First-principles data

RuAgCu2 (space group P3m1, trigonal), (11-20) slab, 5.3 Å thick film; DFT (PBEsol); mean density of states in a window of roughly ±0.2 eV centred on EF 0.770 states/eV per atom; largest on-site spin moment 0.000 μB
Ca3Pt2Rh2Ge4 (space group C2/m, monoclinic), In_Ge (3-fold site), 1 in every 12 substituted; DFT (r2SCAN); substitution energy E_sub 0.67 eV
ZrNbN (space group P4/nmm); DFT (r2SCAN); lattice parameter a 3.326 Å; unit-cell edge length c 7.842 Å; mass density 7.586 g cm⁻³; avg. NN distance rNN 2.179 Å; smallest interatomic separation 2.160 Å
Nb3Rh7 (space group C2/m, monoclinic), (100) slab, 20.6 Å thick film; r2SCAN+D3(BJ)-ATM; calculated VBM–CBM gap 0.00 eV